{"formula": "dissociative electron attachment to gas-phase VCl3I yielding Cl⁻ and VCl2I", "xc": "r2SCAN-D4//ωB97X-D3(BJ)", "remark": "not checked against measurements", "thermochemical threshold E_th(0 K) [eV]": -0.06}
{"formula": "aqueous conversion of [PbF(OH)(H2O)2] (seesaw, singlet) to [PbF(OH)] (bent, singlet)", "case": "balanced with H2O(l)", "xc": "LC-ωPBE-D3(BJ)/SMD//B3LYP-D4 with no outer waters", "remark": "not checked against measurements", "standard Gibbs energy change (ΔG°, 25 °C) [kJ/mol]": -5.7}